First-principles data

According to r²SCAN, an O atom (bonded to 2 In and 2 Zn at 1.92 to 2.23 Å) in indium zinc oxide (amorphous, 1 In per 2 Zn) (defect-free, quenched sample 4) (remark: such values missed their lab check; a learned potential made the glass) has a ¹⁷O C_Q of -1.67 MHz and an asymmetry parameter η of the electric field gradient tensor of 0.81.
At the r²SCAN level, an O atom (bonded to 2 Ga and 1 Zn; 3.21 Å from the defect) at an O vacancy (charge +2; the missing O was bonded to 2 Ga and 1 Zn; nearest metals Ga at 1.8 Å, Zn at 2.5 Å, Ga at 2.6 Å, Ga at 2.7 Å and Ga at 3.4 Å) in amorphous Ga-Zn oxide (Ga:Zn = 1:1) (remark: such values missed their lab check; a learned potential made the glass; includes a lasting rearrangement of the glass) shows a ¹⁷O C_Q of 4.65 MHz and an asymmetry parameter η of the electric field gradient tensor of 0.39.
According to r²SCAN, an O atom (bonded to 3 In at 2.07 to 2.14 Å) (the higher in coupling of 2 such) in indium gallium oxide (amorphous, 3 In per 1 Ga) (defect-free, quenched sample 5) (remark: such values missed their lab check; a learned potential made the glass) has a ¹⁷O C_Q of 6.17 MHz and an asymmetry parameter η of the electric field gradient tensor of 0.66.
At the r²SCAN level, an O atom (bonded to 2 In and 1 Ga; 2.85 Å from the defect) at interstitial H (charge -1; as a hydroxyl; nearest metals Zn at 2.4 Å, Zn at 2.5 Å, Ga at 2.5 Å, In at 2.8 Å and Ga at 3.0 Å) in amorphous In-Ga-Zn oxide (In:Ga:Zn = 2:1:3) (remark: such values missed their lab check; a learned potential made the glass; metals trap two of the electrons, and in HSE06 such forms are almost never as stable as charge +1; includes a lasting rearrangement of the glass) shows a ¹⁷O C_Q of 5.98 MHz and an asymmetry parameter η of the electric field gradient tensor of 0.24.
At the LAK on r2SCAN geometries level, an O atom (bonded to 2 In, 1 Ga and 1 Zn; to 2 In and 1 Ga without the defect; 2.91 Å from the defect) at interstitial H (charge +1; as a hydroxyl; nearest metals Zn at 2.6 Å, In at 2.6 Å, In at 2.7 Å, Zn at 2.9 Å and Ga at 3.2 Å) in a-InGaZnO4 obtained at a quenching rate of 270 K ps⁻¹ (remark: such values missed their lab check; a learned potential made the glass; includes a lasting rearrangement of the glass) shows a ¹⁷O C_Q of -2.85 MHz.
At the HSE06 on r2SCAN geometries level, an O atom (bonded to 1 Ga and 3 Zn; 2.75 Å from the defect) at an O vacancy (charge 0; the missing O was bonded to 1 Ga and 2 Zn; nearest metals Ga at 1.5 Å, Zn at 1.5 Å, Zn at 2.2 Å, Zn at 3.2 Å and Zn at 3.6 Å) in gallium zinc oxide (amorphous, 1 Ga per 5 Zn) (remark: such values missed their lab check; a learned potential made the glass) shows a ¹⁷O C_Q of 2.35 MHz.
According to r²SCAN, an O atom (bonded to 4 In; 2.80 Å from the defect) at an O vacancy with one H 2.1 Å away (charge -1; as H on metal; the missing O was bonded to 3 In; the metals nearest to the vacant site are In at 1.6 Å, In at 1.8 Å, In at 2.1 Å, In at 3.6 Å and In at 3.8 Å) in amorphous In2O3 (remark: such values missed their lab check; a learned potential made the glass; it may ionize in a larger cell; metals trap two of the electrons, and in HSE06 such forms are almost never as stable as charge +1) has a ¹⁷O C_Q of 2.24 MHz and an asymmetry parameter η of the electric field gradient tensor of 0.17.
At the HSE06 on r2SCAN geometries level, an O atom (bonded to 3 Ga and 1 Zn; 3.22 Å from the defect) at an O vacancy (charge +2; the missing O was bonded to 1 In, 2 Ga and 1 Zn; nearest metals Ga at 1.9 Å, Zn at 2.2 Å, In at 2.3 Å, Ga at 2.4 Å and Ga at 3.5 Å) in amorphous In-Ga-Zn oxide (In:Ga:Zn = 1:4:1) (remark: such values missed their lab check; a learned potential made the glass; includes a lasting rearrangement of the glass) shows a ¹⁷O C_Q of -3.08 MHz.
At the r²SCAN level, an O atom (bonded to 1 In and 1 Ga; to 1 In and 2 Ga without the defect; 2.92 Å from the defect) at an O vacancy holding two H (charge +2; as one H on metal and a hydroxyl; the missing O was bonded to 2 In and 1 Ga; nearest metals Ga at 1.8 Å, In at 2.3 Å, In at 2.9 Å, In at 3.7 Å and Ga at 3.7 Å) in indium gallium oxide (amorphous, 1 In per 1 Ga) (remark: such values missed their lab check; a learned potential made the glass) shows a ¹⁷O C_Q of -5.36 MHz and an asymmetry parameter η of the electric field gradient tensor of 0.85.
At the LAK on r2SCAN geometries level, an O atom (bonded to 1 In and 3 Zn; 2.66 Å from the defect) at an O vacancy with one H 2.6 Å away (charge +1; as H on metal; the missing O was bonded to 1 In and 3 Zn; the metals nearest to the vacant site are Zn at 2.4 Å, Zn at 2.6 Å, Zn at 2.7 Å, In at 2.9 Å and Zn at 3.1 Å) in amorphous In-Zn oxide (In:Zn = 1:5) (remark: such values missed their lab check; a learned potential made the glass; includes a lasting rearrangement of the glass) shows a ¹⁷O C_Q of 1.57 MHz.
According to r²SCAN, an O atom (bonded to 3 Ga and 1 Zn; to 2 Ga and 1 Zn without the defect; 3.37 Å from the defect) at an O vacancy with one H 2.1 Å away (charge -1; as H on metal; the missing O was bonded to 3 Ga; the metals nearest to the vacant site are Ga at 1.5 Å, Ga at 1.7 Å, Ga at 2.5 Å, Ga at 3.5 Å and Zn at 3.5 Å) in gallium zinc oxide (amorphous, 5 Ga per 1 Zn) (remark: such values missed their lab check; a learned potential made the glass; metals trap two of the electrons) has a ¹⁷O C_Q of -2.79 MHz and an asymmetry parameter η of the electric field gradient tensor of 0.63.
At the HSE06 on r2SCAN geometries level, an O atom (bonded to 1 In and 2 Ga; 2.62 Å from the defect) at an O vacancy holding two H (charge 0; as two H on metals; the missing O was bonded to 1 In and 2 Ga; nearest metals Ga at 1.6 Å, Ga at 2.1 Å, In at 2.4 Å, Ga at 3.2 Å and Ga at 3.6 Å) in indium gallium oxide (amorphous, 1 In per 5 Ga) (remark: such values missed their lab check; a learned potential made the glass) shows a ¹⁷O C_Q of 4.89 MHz.
According to r²SCAN, an O atom (bonded to 1 In and 3 Zn; to 1 In and 4 Zn without the defect; 2.58 Å from the defect) at an O vacancy (charge 0; the missing O was bonded to 2 In and 1 Zn; nearest metals Zn at 1.2 Å, In at 1.9 Å, In at 2.1 Å, Zn at 3.2 Å and Zn at 3.4 Å) in indium zinc oxide (amorphous, 1 In per 3 Zn) (remark: such values missed their lab check; a learned potential made the glass) has a ¹⁷O C_Q of -1.84 MHz and an asymmetry parameter η of the electric field gradient tensor of 0.48.
At the LAK on r2SCAN geometries level, an O atom (bonded to 2 Ga and 1 Zn; 3.94 Å from the defect) at interstitial H (charge +1; as a hydroxyl; nearest metals Ga at 2.3 Å, Zn at 2.6 Å, Zn at 2.6 Å, Ga at 3.1 Å and Zn at 3.1 Å) in amorphous Ga-Zn oxide (Ga:Zn = 2:1) (remark: such values missed their lab check; a learned potential made the glass) shows a ¹⁷O C_Q of -4.13 MHz.
According to HSE06 on r2SCAN geometries, an O atom (neighbours Zn at 1.95 Å (which has 4 O), Ga at 1.96 Å (3 O), Zn at 1.98 Å (4 O), In at 2.21 Å (5 O); 3.21 Å from the defect) at an O vacancy (charge 0; the missing O was bonded to 1 Ga and 2 Zn; nearest metals Zn at 1.3 Å, Ga at 1.6 Å, Ga at 2.8 Å, Zn at 2.9 Å and Zn at 3.4 Å) in amorphous In-Ga-Zn oxide (In:Ga:Zn = 1:3:6) (remark: such values missed their lab check; a learned potential made the glass; the sign means little, as η is near 1) has a ¹⁷O C_Q of 1.88 MHz and an asymmetry parameter η of the electric field gradient tensor of 0.94.
According to r²SCAN, an O atom (bonded to 1 In, 1 Ga and 1 Zn; 3.28 Å from the defect) at an O vacancy holding two H (charge +2; as one H on metal and a hydroxyl; the missing O was bonded to 1 In, 1 Ga and 1 Zn; nearest metals Zn at 1.9 Å, Ga at 1.9 Å, In at 2.3 Å, Ga at 3.3 Å and In at 3.7 Å) in amorphous 3:2:1 indium-gallium-zinc oxide (remark: such values missed their lab check; a learned potential made the glass) has a ¹⁷O C_Q of -3.47 MHz and an asymmetry parameter η of the electric field gradient tensor of 0.73.